formula, space group, case, functional, remark, result
sodium yttrium fluoride (NaYF4), "R-3m, rhombohedral", "(11-20) facet, 5.7 Å film", PBE, -, IP 7.6 eV
BiSbTe3, "P2/m, monoclinic", -, PET-OMat-S+D3(BJ) (machine-learned potential), doubtful, mixing enthalpy with respect to R-3m Bi2Te3 and R-3m Sb2Te3 0.999 meV per atom
MgSnO2, "P21/m, monoclinic", "(010) facet, 7.0 Å film", r2SCAN, -, IP 4.7 eV
CdHgZn2Se2S2, "Pm, monoclinic", -, LDA, doubtful: the gap is so narrow that the bands may be inverted, m_e* 0.05 m_0